DFT results

compound	symmetry	case	functional	remark	result
alpha-quartz silicon(IV) oxide	-	hydrogen interstitial defect next to a carbon-for-silicon substitution, charge 0, spin 1/2, about C1 symmetry, nucleus: O with 1 C at 1.37 Å and 1 Si at 1.65 Å, 1.37 Å from the atom with the most spin	HSE06	this charge is never the stable one	isotropic ¹⁷O hyperfine coupling a -10.4 MHz; axial ¹⁷O hyperfine coupling b (A∥ = a + 2b) -16.7 MHz; quadrupole coupling eQVzz/h of ¹⁷O -9.18 MHz; field-gradient asymmetry η 0.46; net spin on the atom (in its Voronoi cell) 0.086 electrons; net s spin on the atom (in its PAW sphere) 0.001 electrons
monoclinic HfO2	P21/c	Mo on Hf's site, charge 0, spin 1, about C1 symmetry, nucleus: O with 1 Mo at 2.13 Å and 3 Hf at 2.14 to 2.25 Å, 2.13 Å from the atom with the most spin	HSE06	-	isotropic ¹⁷O hyperfine coupling a -0.19 MHz; axial ¹⁷O hyperfine coupling b (A∥ = a + 2b) -2.39 MHz; quadrupole coupling eQVzz/h of ¹⁷O -2.04 MHz; field-gradient asymmetry η 0.33; net spin on the atom (in its Voronoi cell) 0.043 electrons; net p spin on the atom (in its PAW sphere) 0.011 electrons